Calculated properties

Formula	Symmetry	Theory	Result
Ga1 La8 Zn2	C2/m, #12	DFT (r2SCAN)	mean Bader atomic volume of lanthanum 30.3 Å³; mean Bader atomic volume of zinc 31.0 Å³; mean Bader atomic volume of gallium 34.9 Å³
Np1 Te3	Cmcm, #63	r²SCAN+rVV10	mean Bader atomic volume of neptunium 22.2 Å³; mean Bader atomic volume of tellurium 33.7 Å³
Cu1 Ho3 S7 Sn1	P6₃, #173	DFT (r2SCAN)	mean Bader atomic volume of holmium 15.5 Å³; mean Bader atomic volume of copper 13.4 Å³; mean Bader atomic volume of tin 16.0 Å³; mean Bader atomic volume of sulfur 25.3 Å³
Fe2 Mn1 Pd5	Pbam, #55	DFT (r2SCAN)	mean Bader atomic volume of manganese 10.7 Å³; mean Bader atomic volume of iron 11.1 Å³; mean Bader atomic volume of palladium 16.5 Å³
Ni5 Te1 Zn1	P4/mmm, #123	DFT (r2SCAN)	mean Bader atomic volume of nickel 11.8 Å³; mean Bader atomic volume of zinc 10.6 Å³; mean Bader atomic volume of tellurium 20.9 Å³
Au8 Ca3 Sn1	R3m, #160	DFT (r2SCAN)	mean Bader atomic volume of calcium 13.9 Å³; mean Bader atomic volume of gold 23.0 Å³; mean Bader atomic volume of tin 26.1 Å³
orthorhombic SiP2	Pbam	r²SCAN+rVV10	mean Bader atomic volume of silicon 9.0 Å³; mean Bader atomic volume of phosphorus 26.5 Å³
Nd4 O22 Si4 V5	P1̄, #2	r²SCAN+U	mean Bader atomic volume of neodymium 16.1 Å³; mean Bader atomic volume of vanadium 7.6 Å³; mean Bader atomic volume of silicon 2.7 Å³; mean Bader atomic volume of oxygen 13.4 Å³
I8 K6 Sr1	Fm3̄m, #225	r²SCAN+rVV10	mean Bader atomic volume of potassium 22.9 Å³; mean Bader atomic volume of strontium 20.6 Å³; mean Bader atomic volume of iodine 61.1 Å³
B4 C1 W6	Pbam, #55	DFT (r2SCAN)	mean Bader atomic volume of tungsten 12.9 Å³; mean Bader atomic volume of boron 8.6 Å³; mean Bader atomic volume of carbon 8.8 Å³
Ga6 La1 Mn1	P4/mmm, #123	DFT (r2SCAN)	mean Bader atomic volume of lanthanum 22.9 Å³; mean Bader atomic volume of manganese 14.2 Å³; mean Bader atomic volume of gallium 19.1 Å³
Al2 Pt9 Y1	P4/mmm, #123	DFT (r2SCAN)	mean Bader atomic volume of yttrium 12.0 Å³; mean Bader atomic volume of platinum 18.2 Å³; mean Bader atomic volume of aluminum 5.3 Å³
C₂H₁₂Cl₄N₄O₂OsS₂	P4̄, #81	r²SCAN+rVV10	mean Bader atomic volume of osmium 14.2 Å³; mean Bader atomic volume of carbon 5.7 Å³; mean Bader atomic volume of oxygen 18.1 Å³; mean Bader atomic volume of nitrogen 15.7 Å³; mean Bader atomic volume of hydrogen 2.6 Å³; mean Bader atomic volume of sulfur 22.8 Å³
Hf2FePdSb2	I-42d	DFT (r2SCAN)	mean Bader atomic volume of hafnium 15.1 Å³; mean Bader atomic volume of iron 15.8 Å³; mean Bader atomic volume of palladium 21.1 Å³; mean Bader atomic volume of antimony 25.6 Å³
Ag1 Sb1 Zn1	Aem2, #39	DFT (r2SCAN)	mean Bader atomic volume of silver 23.3 Å³; mean Bader atomic volume of zinc 16.2 Å³; mean Bader atomic volume of antimony 29.9 Å³
Nb3 Pt1 Ta6	P2₁/m, #11	DFT (r2SCAN)	mean Bader atomic volume of tantalum 17.4 Å³; mean Bader atomic volume of niobium 16.7 Å³; mean Bader atomic volume of platinum 22.2 Å³